Simulation summary

* interstitial gallium near the interface between amorphous Al2O3 and the underlying amorphous InGaZn4O7, 1.0 Å into the amorphous InGaZn4O7 from interface 1, bonded to 5 O at charge +3, bonded to 3 O + 1 Zn at charge +1: r2SCAN (remark: one site in one model; shallow levels aren't counted; includes a wider rearrangement of the stack; the defect moves or rebonds away from this site) stable charge state across the a-InGaZn4O7 band gap 3 e